Computed values

| compound | system | functional | remark | result |
|---|---|---|---|---|
| gaseous C2F2 | name: difluoroacetylene | binary-encounter-Bethe (BEB) theory on Hartree-Fock orbitals with an ωB97M-V threshold | not checked against measurements | total electron-impact ionization cross section Q_ion(12 eV) 0.130 Å²; total electron-impact ionization cross section Q_ion(15 eV) 0.631 Å²; total electron-impact ionization cross section Q_ion(20 eV) 1.31 Å²; total electron-impact ionization cross section Q_ion(30 eV) 2.75 Å²; total electron-impact ionization cross section Q_ion(50 eV) 4.39 Å²; total electron-impact ionization cross section Q_ion(70 eV) 5.02 Å² |
| bare TiN(100) | surface Ti atom (bonded to H and 5 N; 0.1 Å below the adsorbate-free surface's top heavy atom; one of 2 alike) beside intact adsorbed SiH4, coverage 0.86 per nm² | PBEsol ΔSCF on r2SCAN+rVV10 geometries | its lab check passed, but had no case like this; its calibration, in a metal, may not carry over | BE(Ti 2p3/2) relative to the Fermi edge with single-line experimental calibration 454.81 eV |
| *Al(N(CH3)2)2 + *ScBr3 → *Al(N(CH3)2)2Br + *ScBr2 step over the Al–Sc-terminated Al3Sc (111) facet | - | rev-vdW-DF2 | this method puts whole depositions too far uphill | reaction energy with each species adsorbed separately 0.70 eV |
| initially bare Si0.5Ge0.5(100), with buckled dimers (p(2×2)), after adsorbing 8.2 Br per nm² | removal of one surface atom as GeBr4(g), periodic surface cell, 1.23 nm² in area | rev-vdW-DF2//r2SCAN+rVV10 | not checked against measurements; a rebuilt layer, which a real surface needn't reach; an upper bound; one random arrangement of the alloy | minimum removal energy over the sites sampled, any ligands coming from the surface 2.95 eV |